Simulation summary

[r²SCAN] tetragonal FeNi4Pt4 (I4/mmm): imaginary part of the dielectric constant due to interband transitions at 0.5 eV = 75, imaginary part of the dielectric constant due to interband transitions at 0.75 eV = 46, imaginary part of the dielectric constant due to interband transitions at 1 eV = 46, imaginary part of the dielectric constant due to interband transitions at 1.25 eV = 41, imaginary part of the dielectric constant due to interband transitions at 1.5 eV = 41, imaginary part of the dielectric constant due to interband transitions at 2 eV = 26
[HSE06] LiNiGeO4 (Imma): largest absolute integrated magnetization in any Ni atomic sphere = 0.88 μ_B
[r2SCAN+SOC] monoclinic Zn2TeF8 (C2/m): spin splitting of the valence band = 0.00 meV, spin-splitting parameter α of the valence band = 0.00 eV Å, conduction-electron spin splitting = 0.00 meV, conduction-band spin-splitting constant α = 0.00 eV Å
[r²SCAN] rhombohedral Ca2MnRh3 (R-3m): magnetic moment per atom = 0.00 Bohr magnetons per atom
[r²SCAN] rhombohedral Sr3La4O9 (R3): average volume per atom = 18.6 Å³/atom
[r2SCAN+rVV10] monoclinic Ag2Pb3Br8 (C2/m): minimum silver–bromine bond distance d_min = 2.64 Å, minimum lead–bromine bond distance d_min = 2.99 Å
[r²SCAN] tetragonal Sc4AgZn3 (P4/mmm): Drude plasma frequency = 4.09 eV, root-mean-square Fermi velocity = 4.08 ×10⁵ m/s, interconnect figure of merit ρλ = 12.7 ×10⁻¹⁶ Ω m², smallest intraband plasma frequency = 3.73 eV, ωp,max = 4.26 eV, ρ × λ (best axis) = 11.8 ×10⁻¹⁶ Ω m²
[r²SCAN] L21 Ir2MnGa: perceptual lightness L* = 75, CIELAB a* = 2, colour coordinate b* = -1, C* = 3
[r2SCAN shifted to the HSE06 gap] CuSO4 (P-1): refractive index n at 28° from [010] (λ = 589 nm) = 1.69, RI at 589 nm (vibration direction 50° from a) = 1.70, principal index of refraction at λ = 589 nm with vibration direction 36° from c = 1.87
[r²SCAN] MgPdIr2O6 (Cmmm): absorption cross section per unit volume of a small sphere in water from 400 to 700 nm = 7.7 μm²/μm³, absorption cross section per unit volume of a small sphere in water from 700 to 1350 nm = 8.9 μm²/μm³
[r²SCAN] Cs4NaHg3F12 (Im-3m): incompressibility = 46 GPa
[r²SCAN] orthorhombic Li4AgAl (Immm): Ag 4d orbital occupancy per atom = 9.8, DOS-weighted average of E − EF over occupied Ag 4d states = -5.05 eV, Al 3p orbital occupancy per atom = 3.2, DOS-weighted average of E − EF over occupied Al 3p states = -1.54 eV
[r²SCAN] cubic Sr2GaTiO6 (Fm-3m): perceptual lightness L* = 33, CIELAB a* = -2, colour coordinate b* = -10, C* = 11
[r²SCAN] ScZnGaSn (Pmmm): minimum scandium–gallium bond distance d_min = 2.94 Å, minimum zinc–tin bond distance d_min = 2.94 Å
[r2SCAN+rVV10] monoclinic Pt(NO3)2 (P21/c): E_above_hull = 80 meV atom⁻¹, atomization energy per atom = 3.94 eV atom⁻¹, density ρ = 4.95 g/cc, formation enthalpy with spin-orbit coupling = -0.294 eV atom⁻¹
[r²SCAN] orthorhombic Co2PdZn8 (Immm): Co 3d orbital occupancy per atom = 8.1, DOS-weighted average of E − EF over occupied Co 3d states = -2.09 eV, Pd 4d orbital occupancy per atom = 9.6, DOS-weighted average of E − EF over occupied Pd 4d states = -3.66 eV, Zn 3d orbital occupancy per atom = 10, DOS-weighted average of E − EF over occupied Zn 3d states = -7.65 eV